Calculated properties

We ran hybrid DFT (HSE06) on tin on the hafnium site (Sn_Hf) in monoclinic hafnium oxide (charge -2) and found that its 7th shortest Sn–O interatomic distance is 2.58 angstrom and its spring constant along the line from tin to the 7th closest oxygen atom is 0.1 eV/Å².
When tin on the gallium site (Sn_Ga) in rhombohedral ZnInGaO₄ (indium gallium zinc oxide) (space group R3m) (ordered model, charge +1) is calculated with DFT (PBEsol) (remark: its small supercell probably lowers the symmetry), the Sn-O bond length (3 nearest O atoms) is 1.99 angstrom, the force constant k of the Sn–O stretch (3 nearest O atoms) is 12.9 eV/Å², the 4th shortest Sn–O interatomic distance is 2.02 angstrom, the spring constant along the line from tin to the 4th closest oxygen atom is 11.1 eV/Å², the 5th shortest Sn–O interatomic distance is 2.03 angstrom and the spring constant along the line from tin to the 5th closest oxygen atom is 10.7 eV/Å².